## Tc3Al2 (#129)
r2SCAN meta-GGA results
density: 8.30 g/cc
E_hull (compound itself excluded from the hull): 22 meV atom⁻¹
atomisation energy per atom: 5.64 eV/atom
density of states at the Fermi level: 0.40 per eV per atom

## Cs2VF5 (#123)
r2SCAN meta-GGA results
density: 3.87 g/cc
E_hull (compound itself excluded from the hull): -25 meV atom⁻¹

## La2Mn2Si2N (C2/m)
r2SCAN meta-GGA results
density: 5.79 g/cc
E_hull (compound itself excluded from the hull): 35 meV atom⁻¹
atomisation energy per atom: 4.92 eV/atom
density of states at the Fermi level: 0.28 per eV per atom

## ZrFe3 (Pm-3m)
r2SCAN meta-GGA results
density: 7.64 g/cc
E_hull (compound itself excluded from the hull): 337 meV atom⁻¹
atomisation energy per atom: 4.74 eV/atom
density of states at the Fermi level: 1.25 per eV per atom